## TiHfCN (I-4m2)
SevenNet-0 (machine-learned potential) results
E_form: -1.4 eV/atom

## NbAlN (P4/nmm, tetragonal)
PET-OMAD-S (machine-learned potential) results
E_form: -0.7 eV/atom

## Zr6FeTeS (P-6, hexagonal)
LAK results
remark: doubtful: it includes the strain energy of another functional's geometry
E_form: -0.5 eV/atom

## Au2NiSn (F-43m, cubic)
DFT-LDA results
E_form: 0.0 eV/atom

## Ga2AsSb (P3m1)
DFT (PBEsol) results
E_form: -0.2 eV/atom

## MnV2CSn (P4/mmm)
DFT (PBE) results
E_form: -0.2 eV/atom

## TaNbO5 (Cmmm, orthorhombic)
r2SCAN meta-GGA results
E_form: -2.8 eV/atom

## kappa-Fe3AlC
DFT (PBEsol) results
E_form: -0.2 eV/atom

## In4AlP3Sb2 (Cm, monoclinic)
PET-OMat-S (machine-learned potential) results
E_form: -0.2 eV/atom

## In6PAs3Sb2 (Cm)
DFT (PBEsol) results
E_form: 0.0 eV/atom

## Th2BiO2I (P4mm, tetragonal)
MACE-MPA-0 (machine-learned potential) results
E_form: -2.4 eV/atom

## HfTiWN3 (P3m1, trigonal)
DFT (PBEsol) results
E_form: -1.3 eV/atom

## Ta2Nb4Se15 (Cm)
DFT (PBEsol) results
E_form: -0.5 eV/atom

## BaSnHf2O6 (Pmm2)
r2SCAN meta-GGA results
E_form: -3.2 eV/atom

## CrZr4NbN6 (P-3m1)
PET-OMat-S (machine-learned potential) results
E_form: -1.4 eV/atom

## GaAl2N3 (P63mc)
PET-OMat-S (machine-learned potential) results
E_form: -1.1 eV/atom

## Rb2AuSbI6 (P4/mmm, tetragonal)
DFT (PBEsol) results
E_form: -0.9 eV/atom

## BiSbSeTe2 (C2/m, monoclinic)
PBE+D3(BJ) results
E_form: -0.2 eV/atom

## PtAg3 (Cmmm, orthorhombic)
DFT (PBEsol) results
E_form: 0.0 eV/atom

## PdPt3O3Te (Pm, monoclinic)
DFT (PBEsol) results
E_form: -0.1 eV/atom

## TaWO4 (P-6m2, hexagonal)
DFT (PBEsol) results
remark: doubtful: it includes the strain energy of another functional's geometry
E_form: -2.2 eV/atom

## W2GeSi3 (Cmmm, orthorhombic)
PET-OMAD-S (machine-learned potential) results
E_form: -0.3 eV/atom

## VWO5 (I4mm)
DFT (PBEsol) results
E_form: -2.1 eV/atom

## GeHfCSn (Pmm2)
DFT (PBE) results
E_form: 0.3 eV/atom